crystal & case & method & remark & result \\
\hline
gas-phase BCl2(OSiH3) fragmenting into BCl(OSiH3) and atomic chlorine & - & ωB97M-V//ωB97X-D3(BJ) & not checked against measurements & bond dissociation energy at 0 K 5.22 eV \\
O at the (10-12)[1-210] symmetric tilt grain boundary in hcp Ru & 1.46 solute atoms per nm² & RPBE & the same calculation in r2SCAN missed its lab check & segregation energy from its most stable site in bulk Ru (negative if bound) (most stable site) -1.19 eV \\